According to r²SCAN+rVV10, a C atom (in a molecule with no bond to the surface; bonded to N and 2 C; C-N 1.36 Å, C-C 1.39 to 1.41 Å) of intact adsorbed benzotriazole on amorphous SiO2 with 4.1 Si-CH3 per nm² (coverage 0.69 per nm²) (remark: one small patch, and a learned potential made the glass) has a height above the topmost non-hydrogen atom of the adsorbate-free surface of -1.6 angstrom. At the r²SCAN+rVV10 level, an F atom (in a molecule with no bond to the surface; bonded to S; F-S 1.57 Å) of intact adsorbed SF4 on amorphous Al2O3 with 7.2 OH groups/nm² (coverage = 0.90/nm2) (remark: one small patch, and a learned potential made the glass; the surface is metastable, as it has a lower form; partly dissociated, with a bond stretched by over 18%; at best metastable, as a reacted form is lower) shows a height above the topmost non-hydrogen atom of the adsorbate-free surface of 1.1 angstrom. At the r²SCAN+rVV10 level, an Al atom (in AlCl3; bonded to 3 Cl, and to 2 Si and 2 Ti of the surface) of reacted AlCl3 (inserted into a surface bond) on pristine C54 TiSi2(001) (coverage = 0.64/nm2) (remark: the thin slab distorts; the surface is metastable, as it has a lower form; other products may be lower) shows a height above the topmost non-hydrogen atom of the adsorbate-free surface of 1.3 angstrom. At the r²SCAN+rVV10 level, a Cl atom (bonded to Mo, and to Ir of the surface; Cl-Mo 2.42 Å, Cl-surface Ir 2.44 Å) of intact adsorbed MoO2Cl2 on adsorbate-free Ir(111) (coverage = 0.98/nm2) (remark: partly dissociated, with a bond stretched by over 18%; at best metastable, as a reacted form is lower) shows a height above the topmost non-hydrogen atom of the adsorbate-free surface of 2.5 angstrom. At the r²SCAN+rVV10 level, a Cl atom (bonded to Si; Cl-Si 2.11 Å) of intact adsorbed SiCl4 on pristine monoclinic HfO2(-111) (coverage = 0.76/nm2) (remark: at best metastable, as a reacted form is lower) shows a height above the topmost non-hydrogen atom of the adsorbate-free surface of 2.0 angstrom. According to r²SCAN+rVV10, an F atom (bonded to C; F-C 1.35 Å; one of 3 alike) of intact adsorbed hexafluoroacetylacetone (enol) on adsorbate-free Ru(0001) (coverage = 0.99/nm2) has a height above the topmost non-hydrogen atom of the adsorbate-free surface of 3.2 angstrom.